DFT results

r2SCAN molecular dynamics run on Si0.5Ge0.5(100)-(2×1), with one H on each dimer atom, then modified (H replaced by F: 3.3 per nm²), recoil ejection of F from the surface, outermost F atom with 1 F-Si bond to the surface, 6.813 eV recoil along the outward surface normal, 1.22 nm² cell, 0 K, single trajectory finished: site-projected magnetic moment of the F (atomic spheres) at 6.77 fs = 0.00 μ_B, site-projected magnetic moment of the F (atomic spheres) at 14.89 fs = 0.00 μ_B, site-projected magnetic moment of the F (atomic spheres) at 23.89 fs = 0.00 μ_B, site-projected magnetic moment of the F (atomic spheres) at 35.89 fs = 0.44 μ_B, site-projected magnetic moment of the F (atomic spheres) at 50.89 fs = 0.51 μ_B, site-projected magnetic moment of the F (atomic spheres) at 67.39 fs = 0.54 μ_B
a collision-limit estimate on CCSD(T)//PBE0-D3(BJ) run on gas-phase reaction AsEt → As + Et (remark: not checked against measurements) finished: log10 k∞ (s⁻¹), upper bound, 200 °C = -6.9, log10 k∞ (s⁻¹), upper bound, 300 °C = -2.8, log10 k∞ (s⁻¹), upper bound, 400 °C = 0.1